Computed values

HSE06 run on Ca3Cu2O4Br2 (I4/mmm, No. 139) finished: computed monolayer band gap = 2.73 eV
r²SCAN+rVV10 run on As2SeS2 (P21/c, No. 14) finished: computed monolayer band gap = 2.34 eV, computed monolayer direct band gap = 2.36 eV